Compound & System & Method & Remark & C_Q(¹⁷O) [MHz] & EFG asymmetry parameter η \\
\hline
amorphous InGaZnO4 (cooled at 270 K/ps) & O atom (bonded to 2 In, 1 Ga and 1 Zn at 1.81 to 2.45 Å), defect-free, quenched sample 5 & DFT (r2SCAN) & such values missed their lab check; a learned potential made the glass & 2.45 & 0.44 \\